Calculated properties

## ordered MgAs0.5P1.5 in C2
HSE06 results
E_form: -0.44 eV per atom

## LaYCo in Immm, +1.6% uniaxial strain along [100]
PET-OMat-S (machine-learned potential) results
average volume per atom: 26.4 Å³/atom

## Co2NiAl3 in C2/m
rVV10 results
remark: doubtful: it includes the strain energy of another functional's geometry
E_form: -0.43 eV per atom

## CdMg2Te3 in Cc
r2SCAN results
one-third of the trace of the high-frequency dielectric tensor: 5.641
polarization-averaged long-wavelength refractive index: 2.375

## Tl2H2I3Br in Fmm2, -1% biaxial strain in the (001) plane
HSE06 results
largest H–ligand distance in the first coordination shell: 1.898 angstrom

## corundum-type vanadium(III) oxide, -3.6% biaxial strain in the (10-10) plane
HSEsol results
largest atomic spin magnetic moment: 1.617 Bohr magnetons
E_strain: 27.74 meV/atom
direction-averaged in-plane stress σip (positive for tension): -12.61 GPa
lab value: unstrained V2O3 (R-3c): ordered moment = 1.2 μB (for V)

## Sc2TiTe4 in Cmmm
r2SCAN results
net magnetic moment μ: 0.21 μB/atom

## Bi4As2S3 in P-3m1
TM results
hole conductivity effective mass (directional harmonic mean): 0.245 m_0

## PtTeCl2 in P21/m
rVV10 results
frequency of the lowest Γ-point optical mode (negative values denote imaginary frequencies): 41.14 1/cm

## CdNb2O6 (cadmium metaniobate) in C2/m
MVS results
hole conductivity effective mass (directional harmonic mean): 1.249 m_0

## Mg3Zn2Se2Te3 in Imm2, on the lattice of Cd3Zn2Se2Te3
PBEsol results
remark: without LO-TO splitting
top zone-centre optical mode: 302 1/cm

## CrCo2 in Fmmm
PBEsol results
remark: doubtful: it relaxed to a cell whose proportions differ from the given one's by over 8%
E_form: 0.05 eV per atom

## ordered InAl0.5Ga0.5Se3 in P1
B1WC results
calculated energy band gap: 1.92 eV

## BeZnTe2 in Pmn21, -2.4% uniaxial strain along [001]
PBEsol results
remark: without LO-TO splitting
top zone-centre optical mode: 489 1/cm

## MgInNO in Pmc21
r²SCANh results
average volume per atom: 13.8 Å³/atom

## CuAg2SnTe4 in I-42m
SevenNet-l3i5 (machine-learned potential) results
Hill shear modulus: 11.33 GPa
isotropic Young's modulus in the Voigt–Reuss–Hill (VRH) scheme: 30.95 GPa
elastic stiffness c11: 45.41 GPa
elastic stiffness c12: 34.25 GPa
elastic stiffness c13: 34.26 GPa
elastic stiffness c33: 49.76 GPa